Sr3Nb2TiO9 (P-3m1), +0.75% uniaxial strain along [0001] by PBEsol -> lattice constant a 5.612 Å, unit-cell edge length c 6.947 Å, mass density 5.614 g/cm3, ⟨dNN⟩ 2.147 Å, distance from oxygen to the closest atom in its first coordination shell 1.974 Å, distance from O to its farthest first-shell neighbor 2.010 Å
MoP (No. 194), ε_biax = +2% in the (0001) plane by PBEsol -> lattice constant a 3.258 Å, unit-cell edge length c 6.315 Å, mass density 7.260 g/cm3, ⟨dNN⟩ 2.456 Å, distance from molybdenum to the closest atom in its first coordination shell 2.456 Å, distance from Mo to its farthest first-shell neighbor 2.456 Å [experiment: unstrained MoP (P-6m2): density 7.271 g/cm³ (X-ray)]
TiO2 (No. 152) by PBEsol -> lattice constant a 5.714 Å, unit-cell edge length c 6.278 Å, mass density 2.241 g/cm3, ⟨dNN⟩ 1.810 Å, shortest interatomic distance involving Ti 1.810 Å [experiment: TiO2 (tetragonal): density 4.25 g/cm³ (theoretical (fully dense))]
BiS2 (C2/m) by r2SCAN+D3(BJ) -> lattice constant a 15.82 Å, cell parameter along the b axis 4.018 Å, unit-cell edge length c 11.41 Å, mass density 6.306 g/cm3, ⟨dNN⟩ 2.432 Å, conventional unit cell angle β 127.5 °
Ga2Zn4O7 (No. 194), uniaxial strain ∥ [11-20]: -0.75% by PBEsol -> lattice constant a 3.204 Å, unit-cell edge length c 32.98 Å, mass density 5.844 g/cm3, ⟨dNN⟩ 1.954 Å, distance from gallium to the closest atom in its first coordination shell 1.844 Å, distance from Ga to its farthest first-shell neighbor 2.090 Å
Ti2LaNaO6 (No. 225), pressurized to 3 GPa by r²SCAN -> lattice constant a 7.712 Å, mass density 5.121 g/cm3, ⟨dNN⟩ 2.088 Å, distance from oxygen to the closest atom in its first coordination shell 1.928 Å, distance from O to its farthest first-shell neighbor 1.928 Å, volumetric change -1.462 %
SnSi3C4 (P-43m), at 4 GPa by PBEsol -> lattice constant a 4.494 Å, mass density 4.594 g/cm3, ⟨dNN⟩ 1.926 Å, distance from silicon to the closest atom in its first coordination shell 1.902 Å, distance from Si to its farthest first-shell neighbor 1.902 Å, volumetric change -1.936 %
Ge8S3Se2Te3 (No. 12), pressurized to 6 GPa by r²SCAN -> lattice constant a 25.69 Å, cell parameter along the b axis 3.907 Å, unit-cell edge length c 6.692 Å, mass density 6.049 g/cm3, ⟨dNN⟩ 2.699 Å, distance from tellurium to the closest atom in its first coordination shell 2.837 Å